First-principles data

1. weberite-type O7TaY3 (C2221): DFT (r2SCAN) net magnetic moment μ 0.00 μB per atom
2. ordered InTe0.5Se0.5 (R3m): hybrid DFT (HSE06) net magnetic moment μ 0.00 μB per atom
3. sodium gallium oxide Na3GaO3 (C2/m): DFT (r2SCAN) net magnetic moment μ 0.00 μB per atom
4. lanthanum osmium oxide La2OsO5 (I4/m): DFT (PBEsol) net magnetic moment μ 0.00 μB per atom
5. CaZnSi (P63/mmc): DFT (r2SCAN) net magnetic moment μ 0.00 μB per atom
6. potassium yttrium iridium oxide K3YIr6O19 (R3): DFT (r2SCAN) net magnetic moment μ 0.00 μB per atom
7. Mn3Al2Te6 (P-31c): DFT (r2SCAN) (remark: the magnetic order is undecided) net magnetic moment μ 1.18 μB per atom
8. Ni6Cu3Ga2Si (I4/mmm): DFT (r2SCAN) net magnetic moment μ 0.00 μB per atom
9. FNbO7Ta2 (Cmmm): DFT (r2SCAN) net magnetic moment μ 0.00 μB per atom
10. strontium carbide (SrC2) (Pa-3): DFT (r2SCAN) net magnetic moment μ 0.00 μB per atom
11. Cd8Hg4Mg3S16Sn (P-4m2): HSEsol net magnetic moment μ 0.00 μB per atom
12. K2Mg5SnO8 (R-3m): r²SCAN+rVV10 net magnetic moment μ 0.00 μB per atom
13. Ca8Ni15O40Si (Pm): r²SCANh (remark: the magnetic order is undecided) net magnetic moment μ 0.03 μB per atom
14. Ag16Ga8In7MoSe16Te16 (P2): r²SCAN+rVV10 (remark: the magnetic order is undecided) net magnetic moment μ 0.02 μB per atom
15. copper phosphide CuP3 (I-42d): HSEsol net magnetic moment μ 0.00 μB per atom
16. lanthanum zirconium aluminum carbide La2Zr4Al3C3 (C2/m): DFT (r2SCAN) net magnetic moment μ 0.00 μB per atom